DFT results

Formula & Space group & Case & Theory & Remark & E_f [eV] \\
\hline
Ni₆BSi₂ & P31m & neutral V_Si, 27-atom cell, from the pure elements & HSE06 & doubtful: it includes the strain energy of another functional's geometry & 3.54 \\
Ga₉NAs₈ & P31m & neutral V_Ga (site 1 of 4), 36-atom cell, from the pure elements & LDA & doubtful: it includes the strain energy of another functional's geometry & 2.98 \\
GaPd₄La₂As₃ & P4̄m2 & neutral Bᵢ, 30-atom cell, from the pure elements & MS-PBEl & doubtful: it includes the strain energy of another functional's geometry & 2.30 \\
InCrHf₂ & P4/mmm & neutral V_Cr, 32-atom cell, from the pure elements & r2SCAN & - & 0.90 \\
Si₃Ge₂Sn & Pm & neutral V_Sn (next to 1 Ge and 3 Si), 24-atom cell, from the pure elements & r2SCAN & - & 1.62 \\
bromargyrite (AgBr) & - & neutral V_Br, 32-atom cell, Br-rich & PET-OMat-S (machine-learned potential) & - & 1.44 \\
GaScMg & P6₃/mmc & neutral Ga_Sc, 36-atom cell, from the pure elements & BEEF-vdW & doubtful: it includes the strain energy of another functional's geometry & 1.58 \\
U₂N₂Te & P3̄m1 & neutral V_N, 30-atom cell, from the pure elements & MACE-MPA-0 (machine-learned potential) & - & 3.69 \\
CuRhMg₂Ba₄ & P6̄m2 & neutral Rh_Mg (next to 3 Rh), 32-atom cell, from the pure elements & r2SCAN+rVV10 & doubtful & 0.20 \\
GeBiSbTe4 & P2 & neutral Te interstitial, 28-atom cell, from the pure elements & vdW-DF3-opt2 & doubtful: it includes the strain energy of another functional's geometry & 0.53 \\
Pd₅CrTe & P4/mmm & neutral Pd_Te, 28-atom cell, from the pure elements & vdW-DF-cx & not the ground state; doubtful: it includes the strain energy of another functional's geometry & 1.55 \\
Y₈C₃N & R3̄m & neutral N_C, 24-atom cell, from the pure elements & LDA & doubtful: it includes the strain energy of another functional's geometry & -3.12 \\
Ga₂Zn₂LaCa₂ & R3̄m & neutral V_Zn, 28-atom cell, from the pure elements & PET-OMat-S (machine-learned potential) & - & 1.13 \\
Ga5NAs4 & Imm2 & neutral Ga vacancy (next to 1 N), 30-atom cell, from the pure elements & OFR2 & doubtful: it includes the strain energy of another functional's geometry & 3.36 \\
Bi₃InTe₄ & I4/mmm & neutral V_In, 40-atom cell, from the pure elements & MACE-MPA-0 (machine-learned potential) & - & 0.04 \\
Nb2Sn2S7Se & P3m1 & neutral S-on-Sn antisite (site 2 of 2), 36-atom cell, from the pure elements & r2SCAN+D3(BJ) & - & 2.98 \\
Cr₂Mo & Fd3̄m & neutral Mo_Cr, 24-atom cell, Mo-rich & PBEsol & - & 0.77 \\
Al₁₆Ru₇Ti₆ & Fm3̄m & neutral V_Al (13-fold site), 29-atom cell, from the pure elements & PBEsol & - & 2.72 \\
In₃Pd₇ & C2/m & neutral V_Pd (site 2 of 4), 30-atom cell, Pd-rich & PBEsol & doubtful: it relaxed to a cell whose proportions differ from the given one's by over 8% & 1.18 \\
Al₃In₄P₅Sb₂ & Cm & neutral V_In (site 3 of 4), 42-atom cell, from the pure elements & PBEsol & - & 2.10 \\
Ca₅Si₂Bi & Fmmm & neutral V_Si, 32-atom cell, from the pure elements & LDA & doubtful: it includes the strain energy of another functional's geometry & 2.30 \\
In7PAs4Sb2 & P1 & neutral As interstitial, 28-atom cell, from the pure elements & PBEsol & doubtful & 2.44 \\
CoZrHfSi₂ & C2/m & neutral Co_Hf, 30-atom cell, from the pure elements & HSE06 & doubtful: it includes the strain energy of another functional's geometry & 0.56 \\
ZrSSe & P63mc & neutral O interstitial, 24-atom cell, from the pure elements & LDA & doubtful: it includes the strain energy of another functional's geometry & -1.83 \\
Pb₄CaS₅ & I4/m & neutral Hᵢ, 40-atom cell, from the pure elements & r2SCAN+rVV10+SOC & doubtful: it includes the strain energy of another functional's geometry & 1.03 \\
Ni₅AuTe₈ & I4̄m2 & neutral V_Ni (6-fold site), 28-atom cell, from the pure elements & PBEsol & - & 1.24 \\
Na₅H₄F & R3̄m & neutral Liᵢ, 40-atom cell, from the pure elements & PBEsol+D3(BJ) & doubtful: it includes the strain energy of another functional's geometry & 1.93 \\
Cu₂Ir₇La₃ & C2/m & neutral Cu_La (20-fold site), 36-atom cell, from the pure elements & r2SCAN & - & 5.16 \\
Sc3Ir2NiSn3 & P31m & neutral Sn vacancy, 27-atom cell, from the pure elements & PBEsol & - & 2.97 \\
InCuSc & P31m & neutral V_Cu (next to 6 In and 3 Sc), 27-atom cell, from the pure elements & PBEsol & - & 0.38 \\
IrRaNaH₆ & F4̄3m & neutral Ir_Na, 36-atom cell, from the pure elements & r2SCAN+rVV10 & doubtful: the run may have ended in a false, metastable or unconverged electronic or spin state & 7.35 \\
Ir₂Mg & P6₃/mmc & neutral V_Ir (12-fold site), 36-atom cell, Ir-rich & MACE-MPA-0 (machine-learned potential) & - & 1.22 \\